Computed values

Ga2O3 (amorphous), O atom (neighbours Ga at 1.83 Å (which has 4 O), Ga at 1.99 Å (5 O), Ga at 2.09 Å (5 O), Ga at 2.09 Å (5 O)), defect-free, quenched sample 3, 1 eV broadening, energy scale calibrated to ZnO's measured peak | LAK with a full core hole on r2SCAN geometries (remark: not checked against measurements; a learned potential made the glass) | oxygen K-edge photoabsorption cross section at peak 1 of 2 1.21 Mb | σ_abs at O K-edge peak 2 of 2 0.91 Mb
unimolecular gas-phase decomposition of Ir(CO) to Ir + CO | CCSD(T)//ωB97X-D3(BJ) (remark: not checked against measurements) | bond cleavage energy at 0 K 2.70 eV
reaction Ru(Me-amd)2(CO)2* + O* → Ru(CH3NC(CH3)NCH2)(Me-amd)(CO)2* + OH* on Ru(10-15), Me-amd: N,N'-dimethylacetamidinate | RPBE//rev-vdW-DF2 (remark: this method puts whole depositions too far uphill) | reaction energy at infinite separation of the adsorbed species 0.18 eV
amorphous SiO2 with 4.1 OH/nm², reaction Mo(CO)6 → Mo(CO)5* + CO at a full inhibitor layer of HCOOH (bound by HCOOH + OH* → CHO2* + H2O; 4.1 per nm²), less one molecule per cell,, 1.45 nm² cell | r2SCAN+rVV10 (remark: one patch of a glass that a learned potential made; the slab has a lower form) | d(Mo–O) of the reacting pair at the TS 3.02 Å | d(Mo–C) of the reacting pair at the TS 3.16 Å
zinc-blende AlAs, interstitial nickel atom | HSE06 hybrid DFT (remark: a lower state may be missing; this method missed its lab check) | highest stable charge state 1 e | lower limit of the stable charge states 0.00 e
β-Si3N4(0001) surface terminated with 6.0 NH2 and 6.0 NH per nm², band of the C-H stretch of CH3 bonded to N (the 2nd highest in wavenumber of 4 such; one mode per cell) at the reacting site after the step N-H* + Hf(NEtMe)4 → N-Hf(NEtMe)3* + HNEtMe, 1.5 nm² cell | r2SCAN+rVV10 (remark: the product may have lower forms) | mean bond length ⟨r⟩ of the stretching bonds 1.094 Å | Cartesian interatomic force constant along the bond 29.2 eV/Å²
InGaZnO4 (space group P2/m), pair made of aluminum substituting for zinc and an indium vacancy defect, Ga and Zn ordered in rows, charge -1, spin 1/2, on the In site with 6 O at a mean 2.19 Å, about Cs symmetry, nucleus: In with 6 O at 2.10 to 2.28 Å, 2.22 Å from the atom with the most spin, mean of 2 alike | PBEsol on HSE06 geometries (remark: the isotropic part lacks core polarization) | isotropic part of the ¹¹⁵In hyperfine interaction -85.6 MHz | ¹¹⁵In dipolar hyperfine coupling T (A∥ = A_iso + 2T) -1.71 MHz
elementary step CH2NH2* + * → CH2NH* + H* on Mo(321) | harmonic transition-state theory on r2SCAN+rVV10//rev-vdW-DF2 (remark: the same calculation in rev-vdW-DF2 missed its lab check on barriers) | lg(k_fwd/s⁻¹) at 200 °C 3.8 | lg(k_fwd/s⁻¹) at 300 °C 5.3 | lg(k_fwd/s⁻¹) at 400 °C 6.4 | log10 kb (s⁻¹ per site, unit coverages) at 300 °C -3.3
GaAs(100)-(2×2), ending in As dimers with one H each, etch step *AsH + HF(g) → F (on 2 Ga) + *AsH-H (HF splitting its H-F bond), 1.28 nm² cell | transition-state theory on ωB97M-V//r2SCAN+rVV10 (remark: not checked against measurements) | log10 of the rate of passing over the activation barrier in s⁻¹ per available site, gas reactant at 1 Torr, 25 °C -8.2 | log10 of the rate of passing over the activation barrier in s⁻¹ per available site, gas reactant at 1 Torr, 250 °C -3.5 | log10 of the rate of passing over the activation barrier in s⁻¹ per available site, gas reactant at 1 Torr, 600 °C -0.9 | log10(k/s⁻¹) from the adsorbed state at 25 °C -3.6 | log10(k/s⁻¹) from the adsorbed state at 250 °C 2.8 | log10(k/s⁻¹) from the adsorbed state at 600 °C 6.3
an O vacancy near the interface of SiO2 on the polar faces of 4H-SiC, 0.9 Å into the amorphous SiO2 from interface 1, the Si face, (0001), of 4H-SiC against SiO2, total charge 0, reaction: Si-Si + H2O → Si-OH + H-Si | r2SCAN+rVV10 (remark: one path at one site in one model; the bonds that change differ from those named; an end point may not be fully relaxed; more than one step, with one saddle converged; not checked against measurements) | activation energy of the forward reaction 1.96 eV | backward barrier 2.16 eV
Zr4Al3 (space group P6/mmm), interstitial carbon atom | RPBE + defect scattering theory (remark: not checked against measurements) | isotropic average of the dilute-limit defect resistivity per at.% 46.5 μΩ cm per at.%
a-InGaZnO (In:Ga:Zn = 1:1:4), Ga atom (bonded to 4 O; 3.18 Å from the defect) at an O vacancy holding two H (charge 0; as two H on metals; the missing O was bonded to 1 In and 3 Zn; nearest metals Zn at 1.9 Å, Zn at 2.1 Å, Zn at 2.3 Å, In at 2.6 Å and Zn at 3.1 Å) | r2SCAN meta-GGA (remark: not checked against measurements; a learned potential made the glass; with the core hole its sign may differ) | Ga 1s binding energy shift without final-state effects, relative to the Ga average in the defect-free film 0.45 eV | initial-state gallium 1s core-electron binding energy minus that of the same atom without the defect 0.11 eV
neutral complex [ZrF4(H2O)4] in water, dodecahedral, singlet | B3LYP-D4/C-PCM with 12 explicit outer waters | mean Zr–F bond distance 2.031 Å | mean bond length ⟨Zr–Ow⟩ 2.373 Å | total number of HBs donated to the outer solvating waters 6 | no. of H-bonds accepted from outer H₂O 4
a free-standing (011) film of 8 cation layers cut from non-polar orthorhombic (Pbcn) ZrO2, indexed on a 5.0 × 5.6 × 5.2 Å cell, with 2 H2O taken up on each face per 38 Å² cell | one-shot HSE06 on r2SCAN+rVV10 orbitals and geometries (remark: not checked against measurements; the Pbcn crystal isn't quite a minimum; it may have no barrier to the lower form; sensitive to the arrangement of H; only metastable; the k-mesh can miss a band edge) | E_vac − E_CBM(bulk) averaged over both faces 1.63 eV
splitting of Ta(CH3)Cl* into TaCl* and CH3* on the Al3Ta(110) surface with aluminum as the outermost layer | harmonic transition-state theory on RPBE//rev-vdW-DF2 (remark: the saddle has no imaginary mode on a rigid slab) | lg(k_fwd/s⁻¹) at 200 °C 4.4 | lg(k_fwd/s⁻¹) at 300 °C 5.8 | lg(k_fwd/s⁻¹) at 400 °C 6.8 | log10 kb (s⁻¹ per site, unit coverages) at 300 °C 6.8
Si2Cl6 adsorbed on Si(100)-(2×1), with one F on each dimer atom, coverage 0.85 per nm², intact | ωB97M-V//r2SCAN+rVV10 (remark: not checked against measurements) | adsorption energy, defined as E(adsorbate/surface) − E(surface) − E(free adsorbate) -0.58 eV
pristine TiN(100), reaction [C5H7O2]* + Mo(C6H6)2 → [C5H7O2]Mo(C6H6)* + C6H6 at a full inhibitor layer of acetylacetone (enol) (bound by Hacac → C5H7O2* + ½ H2; 3.4 per nm²), 1.78 nm² cell, gas at 10 Pa | transition-state theory on r2SCAN+rVV10 (remark: not checked against measurements; a higher saddle may lie on the way; a spectator ligand has slipped on or left its metal; an unconfirmed saddle; with estimated vibrations) | log10 of the reverse rate constant in s⁻¹ at 250 °C -11.7
the reaction Zn(C2H5)* + IrF6* → Zn(C2H5)F* + IrF5* on Ir(111) | r2SCAN+rVV10//rev-vdW-DF2 (remark: the same calculation in rev-vdW-DF2 missed its lab check; a lower minimum lies just before the saddle) | activation energy relative to the separately adsorbed reactants 0.64 eV
θ-Al2O3 (space group C2/m), interstitial W, in the lowest form on its migration path | HSE06 hybrid DFT (remark: a rival form or path lies close; not checked against measurements) | relaxation volume at charge +2, Fermi level at the top of the valence band 21.9 Å3 | relaxation volume in charge state +2 with the Fermi level at the conduction band minimum 36.4 Å3
a-InGaZnO (In:Ga:Zn = 10:1:1), O atom (bonded to 2 In and 1 Zn; 3.13 Å from the defect) at an O vacancy (charge +2; the missing O was bonded to 3 In; nearest metals In at 2.1 Å, In at 2.3 Å, In at 2.5 Å, In at 2.9 Å and In at 3.4 Å) | r2SCAN meta-GGA (remark: such values missed their lab check; a learned potential made the glass) | electric quadrupole coupling constant C_Q of the O-17 nucleus 5.56 MHz | EFG asymmetry parameter η 0.28
wurtzite GaN with Zn on 4.17% of the cation sites and Si on 4.17% of the cation sites, stress-free, one quasi-random Ga44Zn2Si2N48 cell | DFT (PBEsol) (remark: not checked against measurements) | thickness-mode electromechanical coupling coefficient kt² 1.4 %
reaction cyclo[C(CH2CH3)CH2CH2CHCH]* → EtCpH* + H* on Ni-terminated δ-Ni2Si(100) (axes b < a < c), EtCpH: 1-ethylcyclopentadiene | harmonic transition-state theory on rev-vdW-DF2 (remark: this method missed its lab check on barriers) | lg(k_fwd/s⁻¹) at 200 °C 11.5 | lg(k_fwd/s⁻¹) at 300 °C 11.7 | lg(k_fwd/s⁻¹) at 400 °C 11.8 | log10 kb (s⁻¹ per site, unit coverages) at 300 °C 8.5
gas-phase reaction Fe(CO)4(PH3) → Fe(CO)4 + PH3 | PBE0-D3(BJ) | Fe-P bond length to the leaving ligand in the reactant 2.198 Å | total Mayer-Wiberg bond order to the leaving ligand 0.51 | relaxed force constant of the breaking bond 175 N/m | net charge on the dissociating ligand in the undissociated reactant from Bader analysis 0.22 e | De to unrelaxed fragments 228 kJ/mol
Zn-Mo co-doped h-BN-like GaN (12.5% Zn, 4.17% Mo of cation sites), constrained to be planar, stress-free, one quasi-random Ga40Zn6Mo2N48 cell | r2SCAN meta-GGA (remark: not checked against measurements) | relative energy (wurtzite phase = 0) 371.9 meV per formula unit